According to LAK with a full core hole on r²SCAN geometries, an O atom (of a hydroxyl; neighbours Zn at 2.00 Å (which has 4 O), Zn at 2.03 Å (4 O), Zn at 2.04 Å (4 O); H at 0.978 Å; 0.98 Å from the defect) at interstitial H (charge +1; as a hydroxyl; nearest metals Zn at 2.3 Å, Zn at 2.6 Å, Zn at 2.6 Å, Zn at 2.7 Å and Ga at 2.8 Å) in amorphous InGaZnO4 (remark: such values missed their lab check; a learned potential made the glass) has an O K-edge absorption onset shift relative to the same atom without the defect of 2.12 eV and a shift in the center of gravity of the O K-edge absorption relative to the same atom without the defect of 0.95 eV.